* CuAu₂Ta (110) (P4mm, No. 99), t_film = 8.1 Å: r2SCAN meta-GGA computed electronic band gap 0.00 eV
* Cu₄Pt₅Mo (110) (P4/mmm, No. 123), t_film = 7.8 Å: vdW-DF-cx computed electronic band gap 0.00 eV